Computed values

Compound	Symmetry	Functional	Remark	Result
CaSb<sub>2</sub>Te<sub>4</sub>	R-3m	r2SCAN+SOC	The undoped crystal's own electrons and holes change the coefficient by 10 μV/K or more up to 10¹⁸ per cm³ at 600 K and up to 10¹⁹ at 900 K, and the second set's often at heavier doping and lower temperature too. Those values, of which some even have their sign reversed, hang on the gap, and on giving electrons and holes the same relaxation time. r2SCAN usually makes a gap too narrow. HSE06 gives these bands a gap of 0.53 eV	S<sub>a</sub> (undoped, 300 K) -207 uV/K; S<sub>a</sub> (undoped, 600 K) -114 uV/K; S<sub>a</sub> (undoped, 900 K) -82 uV/K; S<sub>c</sub> (undoped, 300 K) 155 uV/K; S<sub>c</sub> (undoped, 600 K) 86 uV/K; S<sub>c</sub> (undoped, 900 K) 56 uV/K
SrNi<sub>2</sub>Al<sub>9</sub>	P6/mmm	r²SCAN	-	phonon cutoff energy 58 meV